First-principles data

a wurtzite-type Al0.67Sc0.33N(0001) capacitor with Ti-terminated TiN(111) electrodes at zero bias (8 cation planes thick, ordered alloy with zigzag chains of the rarer cation, rock-salt TiN strained to fit the film, abrupt single-domain model, with Hf in place of all the outermost cations at its top interface, polarized away from the top interface) was studied in LDA on r2SCAN+rVV10 geometries (remark: not checked against measurements; the electrode is strained by up to 5.6%), where its internal electric field along the film normal (positive along the polarization) equals 5.5 MV/cm.

Within r2SCAN+rVV10, the Ag(001)/BaTiO3(001)/SrRuO3(001) capacitor, listed top to bottom, with SrO-ended SrRuO3 and tetragonal P4mm BaTiO3, in short circuit (17-cation-plane film with TiO2 terminations, cubic-perovskite SrRuO3 and fcc Ag matched to the film in-plane lattice, sharp interfaces, single domain, P pointing toward the bottom interface) (remark: not checked against measurements; sensitive to spin; carriers spilled into the film in r2SCAN+rVV10, so barriers and fields reflect a pinned band edge, not the interface) is found to have an internal electric field along the film normal (positive along the polarization) of 0.5 MV/cm.

Within PBEsol on r2SCAN+rVV10 geometries, an MFM capacitor at 0 V (ferroelectric: Pca21 Hf0.5Zr0.5O2 (111), both electrodes: Pt (111)) (6 cation planes thick, ordered alloy, fcc Pt strained to fit the film, abrupt single-domain model, polarization counted from cubic fluorite, with W in place of all the outermost cations and 1 O added for each outermost cation at its top interface, polarized away from the top interface) (remark: not checked against measurements; an electrode reconstructed; sensitive to spin; the film became distorted at an interface) is found to have an internal electric field along the film normal (positive along the polarization) of 0.7 MV/cm.

a ferroelectric Pca2_1 ZrO2(111) film sandwiched between Ru(0001) electrodes under short-circuit conditions (6 cation planes thick, hcp Ru strained to fit the film, abrupt single-domain model, polarization counted from cubic fluorite, with 1/2 N added for each outermost cation at its top interface, polarized toward the top interface) was studied in LDA on r2SCAN+rVV10 geometries (remark: not checked against measurements), where its internal electric field along the film normal (positive along the polarization) equals 2.2 MV/cm.

a ferroelectric Pca2_1 Hf0.5Zr0.5O2(001) film sandwiched between W(110) electrodes under short-circuit conditions (t = 8 cation layers, ordered alloy, bcc W strained to film, monodomain, abrupt interfaces, P = 0 for cubic fluorite, +1/2 O per outermost cation at top interface, P down (away from top)) was studied in PBEsol on r2SCAN+rVV10 geometries (remark: not checked against measurements), where its internal electric field along the film normal (positive along the polarization) equals 2.1 MV/cm.

Within RPBE on r2SCAN+rVV10 geometries, a shorted capacitor of tetragonal (P4mm) PbZr0.5Ti0.5O3 (001) between O-ended RuO2(101) electrodes (11 cation planes thick, ending in (Zr,Ti)O2, ordered alloy, rutile RuO2 strained to fit the film, abrupt single-domain model) (remark: not checked against measurements; the electrode is strained by up to 5.5%; an electrode reconstructed; sensitive to spin) is found to have an internal electric field along the film normal (positive along the polarization) of -5.2 MV/cm.

Within RPBE on r2SCAN+rVV10 geometries, a shorted capacitor of polar (Pca21) Hf0.5Zr0.5O2 (001) on Ti-ended TiN(111) and under Mo(110) (8 cation planes thick, ordered alloy, rock-salt TiN and bcc Mo strained to fit the film, abrupt single-domain model, polarization counted from cubic fluorite, polarized away from the top interface) (remark: not checked against measurements; the film became distorted at an interface) is found to have an internal electric field along the film normal (positive along the polarization) of -5.7 MV/cm.

a shorted capacitor of polar (Pca21) ZrO2 (001) between W(110) electrodes (8 cation planes thick, bcc W strained to fit the film, abrupt single-domain model, polarization counted from cubic fluorite, with 1 O added for each outermost cation at its top interface, polarized toward the top interface) was studied in LDA on r2SCAN+rVV10 geometries (remark: not checked against measurements), where its internal electric field along the film normal (positive along the polarization) equals -1.1 MV/cm.

a ferroelectric Pca2_1 Hf0.5Zr0.5O2(001) film sandwiched between Mo(110) electrodes under short-circuit conditions (8 cation planes thick, ordered alloy, bcc Mo strained to fit the film, abrupt single-domain model, polarization counted from cubic fluorite, with Ti in place of all the outermost cations at its top interface, polarized away from the top interface) was studied in TASK on r2SCAN+rVV10 geometries (remark: not checked against measurements), where its internal electric field along the film normal (positive along the polarization) equals 2.4 MV/cm.

Within r2SCAN+rVV10, a w-AlN(0001) capacitor (Pt(111) electrodes, shorted, V = 0) (8 cation planes thick, fcc Pt strained to fit the film, abrupt single-domain model, with 1/3 N added for each outermost cation at its top interface, polarized toward the top interface) (remark: not checked against measurements; an electrode reconstructed) is found to have an internal electric field along the film normal (positive along the polarization) of -2.7 MV/cm.

Within LDA on r2SCAN+rVV10 geometries, a ferroelectric Pca2_1 Hf0.5Zr0.5O2(001) film sandwiched between Rh(111) electrodes under short-circuit conditions (8 cation layers thick, ordered alloy, fcc Rh strained to match the film, abrupt interfaces, single domain, polarization relative to cubic fluorite) (remark: not checked against measurements; the electrode is strained by up to 5.4%) is found to have an internal electric field along the film normal (positive along the polarization) of 3.0 MV/cm.

FE Hf0.5Zr0.5O2(001) (Pca2_1) between Si-terminated CoSi2(001) plates with no voltage across them (8 cation planes thick, ordered alloy, fluorite-type CoSi2 strained to fit the film, abrupt single-domain model, polarization counted from cubic fluorite, with 1 O added for each outermost cation at its top interface, polarized away from the top interface) was studied in r2SCAN+rVV10 (remark: not checked against measurements; the electrode is strained by up to 5.1%), where its internal electric field along the film normal (positive along the polarization) equals 0.5 MV/cm.

Within r2SCAN+rVV10, a shorted capacitor of wurtzite ZnO (0001) between MoSi2(110) electrodes (8 cation planes thick, tetragonal MoSi2 strained to fit the film, abrupt single-domain model) (remark: not checked against measurements; the electrode is strained by up to 5.6%; carriers spilled into the film in r2SCAN+rVV10, so barriers and fields reflect a pinned band edge, not the interface) is found to have an internal electric field along the film normal (positive along the polarization) of 5.0 MV/cm.

a shorted capacitor of polar (Pca21) HfO2 (001) between Zr-ended ZrB2(0001) electrodes (8 cation planes thick, AlB2-type ZrB2 strained to fit the film, abrupt single-domain model, polarization counted from cubic fluorite) was studied in r2SCAN+rVV10 (remark: not checked against measurements), where its internal electric field along the film normal (positive along the polarization) equals -3.7 MV/cm.

Within RPBE on r2SCAN+rVV10 geometries, a shorted capacitor of wurtzite Al0.67Sc0.33N (0001) between Pt(111) electrodes (8 cation planes thick, ordered alloy with zigzag chains of the rarer cation, fcc Pt strained to fit the film, single domain, with In in place of all the outermost cations at its top interface, polarized toward the top interface) (remark: not checked against measurements; a band edge is near the Fermi level in r2SCAN+rVV10, so carriers may spill into the film) is found to have an internal electric field along the film normal (positive along the polarization) of 6.9 MV/cm.

a shorted capacitor of polar (Pca21) HfO2 (001) between V-ended VN(111) electrodes (8 cation planes thick, rock-salt VN strained to fit the film, abrupt single-domain model, polarization counted from cubic fluorite) was studied in LDA on r2SCAN+rVV10 geometries (remark: not checked against measurements), where its internal electric field along the film normal (positive along the polarization) equals 2.8 MV/cm.

a ferroelectric Pca2_1 Hf0.5Zr0.5O2(001) film sandwiched between Ag(111) electrodes under short-circuit conditions (8 cation layers thick, ordered alloy, fcc Ag strained to match the film, abrupt interfaces, single domain, polarization relative to cubic fluorite) was studied in RPBE on r2SCAN+rVV10 geometries (remark: not checked against measurements), where its internal electric field along the film normal (positive along the polarization) equals 3.0 MV/cm.

(001)-oriented polar orthorhombic ZrO2 (space group Pca2_1) between short-circuited titanium-terminated TiN(111) electrodes (8 cation planes thick, rock-salt TiN strained to fit the film, abrupt single-domain model, polarization counted from cubic fluorite, with 1/2 O added and 1/2 H added for each outermost cation at its top interface, polarized toward the top interface) was studied in RPBE on r2SCAN+rVV10 geometries (remark: not checked against measurements), where its internal electric field along the film normal (positive along the polarization) equals -0.8 MV/cm.

Within PBEsol on r2SCAN+rVV10 geometries, the Pt(001)/PbTiO3(001)/SrRuO3(001) capacitor, listed top to bottom, with SrO-ended SrRuO3 and tetragonal P4mm PbTiO3, in short circuit (17 cation planes terminated by TiO2, cubic perovskite SrRuO3 and fcc Pt electrodes strained to the film, abrupt, single domain, P pointing away from the top electrode after spontaneous back-switching from the opposite direction) (remark: not checked against measurements; carriers spilled into the film in r2SCAN+rVV10, so barriers and fields reflect a pinned band edge, not the interface) is found to have an internal electric field along the film normal (positive along the polarization) of -2.7 MV/cm.

(001)-oriented polar orthorhombic HfO2 (space group Pca2_1) between short-circuited titanium-terminated TiN(111) electrodes (8 cation planes thick, rock-salt TiN strained to fit the film, abrupt single-domain model, polarization counted from cubic fluorite, with 1 O removed for each outermost cation at its top interface, polarized toward the top interface) was studied in LDA on r2SCAN+rVV10 geometries (remark: not checked against measurements), where its internal electric field along the film normal (positive along the polarization) equals -2.9 MV/cm.

Within r2SCAN+rVV10, (001)-oriented polar orthorhombic Hf0.5Zr0.5O2 (space group Pca2_1) between short-circuited titanium-terminated TiN(111) electrodes (t = 8 cation layers, ordered alloy, B1 TiN strain-matched to the film, abrupt monodomain model, P = 0 for cubic fluorite, 1/2 excess F per outermost cation at the top interface, P pointing from top to bottom) (remark: not checked against measurements) is found to have an internal electric field along the film normal (positive along the polarization) of -1.5 MV/cm.